First-principles data

DFT-r2SCAN gives Ga4NP2As (space group Pmm2) (on the lattice of Ga4NP2Sb) (remark: without LO-TO splitting) a top zone-centre optical mode of 439 cm⁻¹.